{"formula": "Ag3Mg2Sc", "sg": "P4/mmm", "xc": "DFT (r2SCAN)", "shear modulus G [GPa]": 23.7, "E [GPa]": 64.1, "lateral contraction ratio ν": 0.35, "ρ [g/cm³]": 6.17, "bulk modulus B [GPa]": 72.2, "elastic anisotropy index Aᵁ": 8.2}
{"formula": "YBiFe6B8O24", "sg": "P2", "xc": "r2SCAN+U", "energy above the convex hull [meV/atom]": 15, "ρ [g/cm³]": 4.55, "energy of formation including the spin-orbit interaction [eV atom⁻¹]": -2.314}